Calculated properties

At the DFT-PBEsol level, SrCaAg2Au2Si4 (C222) shows an electronic DOS in a window of about ±0.2 eV centered on the Fermi energy of 0.280 states/eV per atom, a Voigt–Reuss–Hill shear modulus of 45.45 GPa, a polycrystalline Young's modulus (Hill) of 117.7 GPa, a νH of 0.295, a vL (polycrystal) of 4.582 km s⁻¹ and a transverse acoustic velocity vT in polycrystalline form of 2.470 km s⁻¹.
According to DFT (LDA), Cu2MgBa (No. 166) has a mean atomic volume of 22.8 Å3/atom.
At the SevenNet-l3i5 (machine-learned potential) level, Pt8Ru3Fe (No. 12) (remark: not the ground state) shows a formation energy per atom of -0.03 eV/atom.
According to SCAN+rVV10, VNbHfN3 (No. 8) has an electronic DOS in a window of about ±0.2 eV centered on the Fermi energy of 0.555 states/eV per atom.
According to PET-MAD-S 1.6 (machine-learned potential), Cu2AlGaSTe3 (P1) has a bulk modulus K of 58 GPa.
According to MACE-MPA-0+D3(BJ) (machine-learned potential), Ga2GeSe (No. 122) (at p = 6 GPa) has a lowest zone-center optical phonon frequency (negative if imaginary) of 22.48 cm⁻¹.
According to PET-OMat-S+D3(BJ) (machine-learned potential), TeBr3 (Cm) (at 1 GPa) (remark: without LO-TO splitting) has a top zone-centre optical mode of 224 cm⁻¹.
At the r2SCAN+SOC level, Pb5S4Se (I4/mmm) (remark: doubtful: it includes the strain energy of another functional's geometry) shows a formation energy per atom of -0.56 eV/atom.